Task: estimate the r²SCAN on HSE06 geometries result for a defect pair of a substitutional Ge impurity and a substitutional O impurity in cubic diamond (carbon) (charge +1, spin 1/2, about Cs symmetry).
Answer: net spin on all the C atoms 0.91 electrons, net spin on all the Ge atoms 0.01 electrons and net spin on all the O atoms 0.09 electrons